Simulation summary

Formula & System & Functional & Remark & Stable charge state at the VBM of In$_{0.5}$Ga$_{0.5}$As [e] & Stable charge q at the In$_{0.5}$Ga$_{0.5}$As conduction-band edge Fermi level position [e] \\
\hline
an In vacancy near the interface of pseudomorphic In0.5Ga0.5As on InP(001) & 6.7 Å into the InP from interface 1, at a site bonded to 4 P & HISS & one site in one model; shallow levels aren't counted; the defect moves or rebonds away from this site & 3 & -3 \\